[r²SCAN+rVV10] AcSbOSe₂ (P4/nmm, tetragonal): electric field gradient (EFG) Vzz at actinium nuclei = 20.6 ×10²¹ V/m², electric field gradient asymmetry η at the actinium nucleus = 0.00, electric field gradient (EFG) Vzz at antimony nuclei = -18.8 ×10²¹ V/m², electric field gradient asymmetry η at the antimony nucleus = 0.00, unsigned quadrupole coupling constant (QCC) of Sb = 247 MHz, highest pure quadrupole resonance frequency of antimony = 74.0 MHz
[r2SCAN] CaZnF₅ (C2/c, monoclinic): electric field gradient (EFG) Vzz at calcium nuclei = -0.61 ×10²¹ V/m², electric field gradient asymmetry η at the calcium nucleus = 0.84, unsigned quadrupole coupling constant (QCC) of Ca = 0.603 MHz, highest pure quadrupole resonance frequency of calcium = 0.119 MHz, electric field gradient (EFG) Vzz at zinc nuclei = 5.32 ×10²¹ V/m², electric field gradient asymmetry η at the zinc nucleus = 0.64
[r2SCAN] CaSn (Cmcm, orthorhombic): electric field gradient (EFG) Vzz at calcium nuclei = -0.66 ×10²¹ V/m², electric field gradient asymmetry η at the calcium nucleus = 0.22, unsigned quadrupole coupling constant (QCC) of Ca = 0.653 MHz, highest pure quadrupole resonance frequency of calcium = 0.139 MHz, electric field gradient (EFG) Vzz at tin nuclei = -17.9 ×10²¹ V/m², electric field gradient asymmetry η at the tin nucleus = 0.42
[r2SCAN] CaPtH₆ (R3̄m, rhombohedral): electric field gradient (EFG) Vzz at calcium nuclei = 0.73 ×10²¹ V/m², electric field gradient asymmetry η at the calcium nucleus = 0.00, unsigned quadrupole coupling constant (QCC) of Ca = 0.716 MHz, highest pure quadrupole resonance frequency of calcium = 0.153 MHz, electric field gradient (EFG) Vzz at hydrogen nuclei = 1.31 ×10²¹ V/m², electric field gradient asymmetry η at the hydrogen nucleus = 0.17